Simulation summary

AlV3O9 (No. 15), molybdenum dopant on a vanadium site (Mo_V), 8f lattice site located at 0.12, 0.1, 0.18 / r²SCAN with HSE06 band edges (remark: further charges may be stable) / unpaired electron number in the q = +1 state 0.00 / unpaired electron number in the q = 0 state 1
BaPbF6 (No. 148), fluorine monovacancy (V_F) / r²SCAN with HSE06 band edges / unpaired electron number in the q = +1 state 0.00 / unpaired electron number in the q = 0 state 1 / unpaired electron number in the q = -1 state 0.00
defect chalcopyrite CdAl2Te4, indium dopant on a cadmium site (In_Cd) / r²SCAN+rVV10 with HSE06 band edges / unpaired electron number in the q = +1 state 0.00 / unpaired electron number in the q = 0 state 1 / unpaired electron number in the q = -1 state 0.00
In2TeO6 (P321), O vacancy, site 6g at 0.13 0.59 0.27 / r²SCAN with HSE06 band edges (remark: further charges may be stable) / unpaired electron number in the q = +2 state 0.00 / unpaired electron number in the q = +1 state 1 / unpaired electron number in the q = 0 state 0.00